First-principles data

At the rev-vdW-DF2 level, NO adsorbed on the (0001) face of ruthenium already covered with 1.9 cyclopentadienyl ligands per square nanometer (A = 1.59 nm²) (remark: this method missed its lab check on clean surfaces) shows a ΔE_ads (negative for stable adsorption) of -3.01 eV. At the HSE06-D3//r2SCAN+rVV10 level, W(CO)₆/β-Si₃N₄(0001) (clean surface) (0.67 intact molecules per nm²) (remark: not checked against measurements; the surface is metastable, as it has a lower form) shows a binding energy to the surface (negative if bound) of -5.61 eV. At the optB88-vdW//rev-vdW-DF2 level, Mo(CO)₆ on the Si-terminated tetragonal MoSi₂(112) surface at an initial Cl coverage of 6.1 atoms/nm² (A = 1.65 nm²) (remark: the same calculation in rev-vdW-DF2 missed its lab check on clean surfaces; the surface itself rearranges; the search may have missed a lower arrangement of the layer; may include a further rebuilding of the surface) shows a ΔE_ads (negative for stable adsorption) of -0.72 eV. At the r2SCAN+rVV10//rev-vdW-DF2 level, SiHCl₃ on Cp-covered CoSi(100) (mixed Co/Si termination, initially 1.9 Cp ligands per nm²) (A = 1.56 nm²) (remark: the same calculation in rev-vdW-DF2 missed its lab check on clean surfaces; the slab's lower magnetic state isn't used) shows a ΔE_ads (negative for stable adsorption) of -0.77 eV. According to optB88-vdW//rev-vdW-DF2, AlI₃ on Al/Ni-terminated NiAl(110) + 1.2 iPr-dad/nm² precoverage (1.64 nm² cell, iPr-dad: 1,4-diisopropyl-1,4-diazabutadiene) (remark: the same calculation in rev-vdW-DF2 missed its lab check on clean surfaces; an adsorbed state may be short-lived) has a ΔE_ads (negative for stable adsorption) of -2.48 eV. According to r2SCAN+rVV10//rev-vdW-DF2, MoF6 adsorbed on Si-terminated Mo3Si(110) precovered with 8.9 Si per nm² (1.35 nm² cell) (remark: the same calculation in rev-vdW-DF2 missed its lab check on clean surfaces) has a ΔE_ads (negative for stable adsorption) of -2.38 eV and a shift in adsorption energy vs. the clean surface (positive if weaker) of 0.20 eV. At the r2SCAN+rVV10//rev-vdW-DF2 level, MoHCp(CO)3 adsorbed on Mo(110) precovered with 9.1 NH per nm² (A = 1.75 nm²) (remark: the same calculation in rev-vdW-DF2 missed its lab check on clean surfaces; an adsorbed state may be short-lived; it may split as it lands; the layer has a lower arrangement that the search missed) shows a ΔE_ads (negative for stable adsorption) of -4.81 eV and a shift in adsorption energy vs. the clean surface (positive if weaker) of 1.17 eV. According to ωB97M-V//r2SCAN+rVV10, clean InP(110) with adsorbed BF₃ (0.68 intact molecules per nm²) (remark: the same calculation in r2SCAN+rVV10 missed its lab check) has a binding energy to the surface (negative if bound) of -0.79 eV. At the optB88-vdW//rev-vdW-DF2 level, IrCp(CO)2 adsorbed on Ir(211) precovered with 7.7 NH per nm² (A = 1.82 nm²) (remark: the same calculation in rev-vdW-DF2 missed its lab check on clean surfaces) shows a ΔE_ads (negative for stable adsorption) of -2.74 eV. According to RPBE-D3//r2SCAN+rVV10, SF₆ on clean Si₀.₅Ge₀.₅(100), p(2×2) reconstruction with asymmetric (buckled) dimers (0.82 intact molecules per nm²) (remark: the same calculation in r2SCAN+rVV10 missed its lab check; one random arrangement of the alloy; at best metastable, as a reacted form is lower in r2SCAN+rVV10) has a binding energy to the surface (negative if bound) of -0.21 eV. At the r2SCAN+rVV10//rev-vdW-DF2 level, SiCl₄ adsorbate on the Si-terminated (011) surface of PtSi (axis setting b < a < c) precovered with 5.1 Cl atoms per nm² (A = 1.58 nm²) (remark: the same calculation in rev-vdW-DF2 missed its lab check on clean surfaces) shows a ΔE_ads (negative for stable adsorption) of -0.29 eV and a shift in adsorption energy vs. the clean surface (positive if weaker) of 0.14 eV. According to rev-vdW-DF2, SiH₂I₂ on the Si-terminated tetragonal WSi₂(112) surface at an initial Br coverage of 6.4 atoms/nm² (A = 1.24 nm²) (remark: this method missed its lab check on clean surfaces; the surface itself rearranges; the layer has a lower arrangement that the search missed) has a ΔE_ads (negative for stable adsorption) of -0.47 eV and a shift in adsorption energy vs. the clean surface (positive if weaker) of 0.16 eV.